{"compound": "monoclinic SnHfO₄", "space_group": "Pm, No. 6", "method": "DFT (LDA)", "E_rel (reference: P21/m ordering, 40% unlike pairs) [meV/atom]": 5.862}
{"compound": "PdNiGeSi", "space_group": "Pmm2", "system": "at 4.5 GPa", "method": "DFT (r2SCAN)", "average DOS within approximately ±0.2 eV of the Fermi level [states/eV per atom]": 0.287, "mean Fermi velocity ⟨v_F⟩ [10⁵ m/s]": 6.513}
{"compound": "rhombohedral Ni₃SeO₆", "space_group": "R3, No. 146", "method": "PET-OMat-S (machine-learned potential)", "remark": "not the ground state; without LO-TO splitting", "highest optical phonon frequency at Γ [cm^-1]": 626}
{"compound": "monoclinic Ga₅As₄Sb", "space_group": "Cm, No. 8", "method": "GFN1-xTB (tight binding)", "lowest optical-branch frequency at the BZ center (negative for an imaginary mode) [cm^-1]": 36.87}
{"compound": "trigonal GeSiC", "space_group": "P3m1, No. 156", "method": "DFT (PBE)", "remark": "doubtful: it includes the strain energy of another functional's geometry", "E_f [eV/atom]": 0.40}
{"compound": "orthorhombic NiPdPtRu₃", "space_group": "Pmm2, No. 25", "system": "+2% biaxial strain in the (001) plane", "method": "CHGNet 0.3.0 (machine-learned potential)", "strain energy [meV/atom]": 10.01, "mean in-plane normal stress in the tension-positive convention [GPa]": 5.590}
{"compound": "Na2ClBr", "space_group": "P4/mmm", "method": "DFT (PBE)", "E_f [eV/atom]": -1.58}
{"compound": "tetragonal Nb₂MgCaP₄", "space_group": "P4/mmm, No. 123", "method": "DFT (PBEsol)", "remark": "doubtful: it includes the strain energy of another functional's geometry", "E_f [eV/atom]": -0.66}